First-principles data

compound  case  functional  remark  result
bixbyite-type Y$_2$O$_3$(111) prefluorinated with 3.1 F/nm² in bridge sites, after uptake of 3.1 HF/nm²  cell area 1.94 nm²  rev-vdW-DF2//r²SCAN+rVV10  a rebuilt layer, which a real surface needn't reach  shift of the vacuum level from the unmodified surface (against the potential deep in the slab) -1.07 eV
interstitially incorporated Rh in amorphous Zn$_2$SiO$_4$  in the -1 charge state, mean over the most stable site of each cell  r²SCAN  a learned potential made the glass  Bader charge of Rh -0.09 e; net spin moment 0.0 μB
reaction SiH$_3$Cl* → SiH$_2$Cl* + H* on Ru/Si-terminated CsCl-type RuSi(110) precovered with 13.4 O per nm²  A = 0.97 nm²  harmonic transition-state theory on r²SCAN+rVV10//rev-vdW-DF2  the same calculation in rev-vdW-DF2 missed its lab check on clean surfaces' barriers; the surface itself rearranges; the layer rearranges into a lower form than its reference; it may split as it lands; the layer has a lower arrangement that the search missed; counts from the reactant's rearranged layer; may include a further rebuilding of the surface; may be too fast, as any rise to the separated fragments isn't counted  log10 of the forward rate constant in s⁻¹ (200 °C) -5.2; log10 of the forward rate constant in s⁻¹ (300 °C) -2.3; log10 of the forward rate constant in s⁻¹ (400 °C) -0.3
Cl loss from Si$_2$Cl$_6$* to give SiCl$_2$SiCl$_3$* and Cl* on the Si-terminated (110) facet of Mo$_3$Si already carrying 8.9 Si adatoms per nm²  A = 1.35 nm²  harmonic transition-state theory on r²SCAN+rVV10//rev-vdW-DF2  the same calculation in rev-vdW-DF2 missed its lab check on clean surfaces' barriers; the saddle is mainly another motion than the bond's breaking; may be too fast, as any rise to the separated fragments isn't counted  log10 of the forward rate constant in s⁻¹ (200 °C) 5.9; log10 of the forward rate constant in s⁻¹ (300 °C) 7.0; log10 of the forward rate constant in s⁻¹ (400 °C) 7.8; log10 of the reaction probability per collision from the gas (300 °C) -5.1
atomic Cl adsorbed on Ni/Si-terminated NiSi(111) precovered with 1.3 iPr-amd per nm²  1.54 nm² cell, iPr-amd: N,N'-diisopropylacetamidinate  rev-vdW-DF2  this method missed its lab check on clean surfaces; the clean surface's cell may differ in width  change in adsorption energy from the clean surface (positive if weaker) -0.03 eV
amorphous SiO$_2$ layer between (110)-oriented tungsten electrodes with an additional 1.8 oxygen atoms per square nanometre  O atom (bonded to 1 Si at 1.60 Å and 1 Al at 1.72 Å with an angle of 123°; bonded to the added Al; 4.2 Å into the amorphous SiO2 from the electrode's outer plane) at Al on Si's site (3.0 Å into the amorphous SiO2 from the electrode's outer plane) in a stack  LAK ΔSCF on r²SCAN geometries  atoms' shifts narrowly missed their lab check; one small model of the interface; the stack has a lower, rebuilt form; includes a wider rearrangement of the stack; the oxide's binding energies are probably too high  core-level O 1s binding energy (from the Fermi level, calibrated to one measured line) 531.38 eV
polar orthorhombic (Pca21) ZrO$_2$ with Ho on 6.25% of the cation sites and compensating vacancies on 1.56% of the O sites  cell and ions relaxed to zero stress, single Zr$_{30}$Ho$_2$O$_{63}$ SQS cell  HSE06  -  mean static permittivity (at fixed strain) 25.1; static permittivity along the long axis a (at fixed strain) 20.9; static permittivity along b (at fixed strain) 26.3; static permittivity along the polar axis c (at fixed strain) 27.9
wet-chemical scission of the yttrium silicate model compound Y(OH)$_2$(H$_2$O)–OSi(OH)$_3$ at its Y–O linkage by HF combined with H$_3$O⁺ in aqueous medium  3 additional explicit water molecules, 1 M preassociated etchant, incoming ligand binds to the metal first  ωB97M-V/SMD//B3LYP-D4  this method missed its lab check; includes the metal's uptake of water; the metal may hold too few waters; forms with a further bridge, which can be much lower, were left out  electronic energy of the intermediate relative to the separated reactants (with the bond whole and a new group other than water on the metal) -265.6 kJ/mol; electronic energy of the second transition state relative to the separated reactants (Y-O breaks) -222.9 kJ/mol